Simulation summary

According to r²SCAN, AlPt5 [P-62m] has a shear modulus of 54 GPa and a Young's modulus E of 151 GPa. According to r²SCAN+rVV10, GaAuTe2 [P-4m2] (face: (0 0 1)) has a minimum surface energy among terminations of the (001) plane of 0.23 J/m2. According to a learned potential (on structures that it relaxed and DFT didn't), SrN2O6 [Pa-3] (ion: H, by: interstitial, directions: 3) has a 3D migration barrier of interstitial H (machine-learning potential) of 0.27 eV. According to r²SCAN, the Ti5Se4 (1 1 0) surface [I4/m] (remark: on (110), next to Ti) has an energy barrier for dissociating gaseous NH3 on the surface (r²SCAN) of 0.58 eV, a r²SCAN barrier height ΔE‡ for dissociating adsorbed NH3 of 1.57 eV, a transition-state (TS) energy for NH3 splitting at the r2SCAN level of 0.58 eV and an adsorption energy ΔE_ads of NH3 dissociated into neighboring fragments, calculated with r2SCAN of -0.46 eV. At the r²SCAN level, BiNiLa3 [Pnma] shows a V/N of 31.2 Å^3/atom. According to HSE, In3Mg2Cu3Si4S16 [P-4] has a calculated lowest direct bandgap of 2.99 eV and a calculated band gap including spin-orbit coupling of 2.81 eV. According to G0W0@r²SCAN, AlYO3 [Pnma] (start: r²SCAN) has a minimum direct G0W0 band gap (r2SCAN starting point) of 8.37 eV and a lowest direct bandgap relative to the fundamental bandgap (one-shot GW from r2SCAN) of 0.00 eV. According to r²SCAN+rVV10, the (010) surface of InGaAs2 [Pmn21] has a γ_surf of 0.75 J/m2.